First-principles data

clean Ru(0001), surface Ru atom (bonded to 9 Ru, and to C of the adsorbate; level with the adsorbate-free surface's top heavy atom) beside the adsorbed product of the step Ru(EtCp)2 → Ru(EtCp)* + EtCp*, adsorbate coverage of 0.99 per nm² | RPBE ΔSCF on r²SCAN+rVV10 geometries (remark: its lab check passed, but had no case like this; the product may have lower forms) | binding energy of the Ru 3d5/2 photoemission line (zero at the Fermi level, calibrated using one measured line) 279.74 eV | Ru 3d5/2 binding energy shift relative to the substrate peak -0.26 eV
cleavage of the Si–N bond by aqueous H₂PO₄⁻ in the Si(CH₃)(OH)₂-NHSiH₃ cluster model of SiCN, plus 3 explicit H2O, etchant conc. 1 M, proceeding associatively | ωB97M-V/SMD//B3LYP-D4 (remark: this method missed its lab check; ωB97M-V's Si-N barriers are far below those from measured etch rates) | gas-phase electronic contribution to the activation free energy at 25 °C -23.5 kJ mol⁻¹ | ΔΔG‡_solv (continuum model, 25 °C) 9.5 kJ mol⁻¹ | ΔZPE‡ at 25 °C 18.4 kJ mol⁻¹ | thermal correction to ΔH‡ at 25 °C (ZPE not included) -4.4 kJ mol⁻¹ | −TΔS‡ at 25 °C 64.4 kJ mol⁻¹
HBr/β-Si₃N₄(0001) with 6.0 nm⁻² Si–H and 6.0 nm⁻² NH, coverage 0.67 × 10¹⁴ cm⁻², molecular state | rev-vdW-DF2//r²SCAN+rVV10 (remark: not checked against measurements; at best metastable, as a reacted form is lower in r2SCAN+rVV10) | adsorption energy, defined as E(adsorbate/surface) − E(surface) − E(free adsorbate) -0.33 eV
AlN(10-10) with one NH₂ on each surface Al atom and one H on each surface N atom, C atom (in C2H5Zn; bonded to 2 H, C and Zn) of the adsorbed product of the step N-H* + ZnEt2 → N-ZnEt* + C2H6, adsorbate coverage of 1.08 per nm² | r²SCAN ΔSCF on r²SCAN+rVV10 geometries (remark: its lab check passed, but had no case like this; the product may have lower forms) | C 1s binding energy (referenced to the vacuum level of the adsorbate-free surface, calibrated to one measured line) 288.02 eV
a shorted capacitor of polar (Pca21) Hf0.5Zr0.5O2 (001) between O-ended IrO2(100) electrodes, 8 cation planes thick, ordered alloy, rutile IrO2 strained to fit the film, abrupt single-domain model, polarization counted from cubic fluorite, with 1/2 O added for each outermost cation at its top interface, polarized toward the top interface, reached by spontaneous reversal from the opposite polarity | LDA on r²SCAN+rVV10 geometries (remark: the same calculation in HSE06 missed its lab check) | electron SBH at the interface on the tail side of the polarization vector 3.16 eV | electron Schottky barrier height with polarization pointing toward the interface 2.23 eV | depth of the valence-band maximum below the electrode Fermi level (P away from the interface) 0.82 eV | φBp at the interface where P points from the film into the electrode 1.75 eV
gas-phase ligand-exchange reaction Ti(CH₃)₃F + Al(CH₃)₃ → Ti(CH₃)₄ + Al(CH₃)₂F | collision-limit rate theory on r²SCAN-D4//ωB97X-D3(BJ) (remark: not checked against measurements; no saddle was found, and the real rate may be far lower) | log10 of an upper bound on the high-pressure-limit rate coefficient in cm³ molecule⁻¹ s⁻¹ at 100 °C -14.1 | log10 of an upper bound on the high-pressure-limit rate coefficient in cm³ molecule⁻¹ s⁻¹ at 200 °C -13.0 | log10 of an upper bound on the high-pressure-limit rate coefficient in cm³ molecule⁻¹ s⁻¹ at 300 °C -12.3 | log10 of an upper bound on the high-pressure-limit rate coefficient in cm³ molecule⁻¹ s⁻¹ at 400 °C -11.8
H-free amorphous silicon oxycarbide with 9 at.% C (Si₄₂C₁₀O₆₄ model), reaction Si-C + HCl → Si-Cl + H-C of one molecule with one Si-C bond, reactive Si–C bond of 1.88 Å, one chosen for a low product, attacked Si bound to 3 O and 1 C, leaving C bound to 4 Si, angles 108°, 110° and 128° to the bond | rev-vdW-DF2 on r²SCAN+rVV10 geometries (remark: not checked against measurements; the glass is a bond-switching model) | energy of the pre-reaction complex relative to the gas-phase molecule and the bare glass -0.43 eV
H₃PO₄-induced splitting of SiF₃-OSi(OH)₃ (SiO₂ model cluster) at its Si–O bond under aqueous conditions, plus 2 explicit H2O, etchant conc. 1 M, proceeding associatively | ωB97M-V/SMD//B3LYP-D4 (remark: this method missed its lab check) | relative electronic energy of the pre-reactive complex (separated reactants set to zero) -51.6 kJ mol⁻¹ | electronic energy ΔE of the first TS (formation of the silicon-oxygen bond) with the isolated reactants as zero -52.4 kJ mol⁻¹ | electronic energy of the first intermediate (adduct) relative to the separated reactants -61.8 kJ mol⁻¹ | Eel(TS2, Si–O forming) − Eel(separated reactants) -40.5 kJ mol⁻¹ | ΔEel(separated reactants → adduct IM2) -59.7 kJ mol⁻¹ | electronic energy of TS3 (2 H transfers) relative to the separated reactants -17.9 kJ mol⁻¹
gas-phase ligand-exchange reaction ZrF₄ + TiCl₄ → ZrClF₃ + TiCl₃F | ωB97X-D3(BJ) | r(Zr–Cl) for the bond formed in the first product 2.34 Å | Mayer bond order between the newly bonded Zr and Cl atoms in the first product 1.04 | partial atomic charge (Hirshfeld) on Zr in product 1 0.96 e | r_Ti–F (new bond in product 2) 1.73 Å | Mayer bond order between the newly bonded Ti and F atoms in the second product 1.03 | Hirshfeld (stockholder) charge on the second product's Ti atom 0.52 e
polar orthorhombic (Pca21) HfO2 with Sr on 6.25% of the cation sites and compensating vacancies on 3.12% of the O sites, clamped to the polar phase's (001) plane at +2% biaxial strain, in its own lowest orientation, one quasi-random Hf30Sr2O62 cell | r²SCAN+rVV10 | mean Bader charge on Sr atoms 1.60 e | mean Bader charge on Hf atoms 2.72 e | mean Bader charge on O atoms -1.37 e
rutile GeO2 (space group P42/mnm), As on Ge's site next to Si on Ge's site, in its lowest form at each charge | DD-r²SCAN (remark: not checked against measurements) | min eig(Pij), elastic dipole tensor, q = -1, EF − E_VBM = 0 (positive for expansion) 3.4 eV | middle of the three eigenvalues of the elastic dipole P, charge state q = -1, Fermi level pinned at the VBM, P > 0 for expansion 14.6 eV | maximum eigenvalue of the elastic dipole tensor Pij for q = -1 and EF = E_VBM (positive = expansive) 15.0 eV
Ge(001)-(2×1):H surface, apart from the reacting sites, reaction SiH2Cl* + H* → SiH2* + HCl(g) (elimination from an adsorbed fragment; the group's Cl leaves with the other site's H) at the two atoms of one dimer (Ge-SiH2Cl and Ge-H), in-plane supercell area 2.56 nm² | HSE06-D3(BJ)//r²SCAN+rVV10 (remark: not checked against measurements; a lower path may exist; the path's product lies well above the lowest) | reverse barrier height with respect to the products in their adsorbed state 0.30 eV